| Formula | System | Theory | Density of states within about 0.2 eV of the Fermi level [states/eV per atom] |
|---|---|---|---|
| (010) orthorhombic molybdenum digermanide surface | 5.2 Å slab | PBEsol | 0.518 |
| (001) titanium nitride surface | 4.2 Å slab | PBE | 0.562 |